{"formula": "Ag2B2SSe3", "sg": "P1", "case": "P1 order with 42% unlike pairs", "xc": "LDA", "remark": "doubtful: it includes the strain energy of another functional's geometry", "energy difference ΔE with respect to the C2 arrangement having 50% dissimilar-atom pairs [meV per atom]": 2.557}
{"formula": "monoclinic Hg2Ge2PAs3", "sg": "C2", "case": "C2 order with 42% unlike pairs", "xc": "ωB97X", "remark": "doubtful: it includes the strain energy of another functional's geometry", "energy difference ΔE with respect to the C2 arrangement having 50% dissimilar-atom pairs [meV per atom]": 3.793}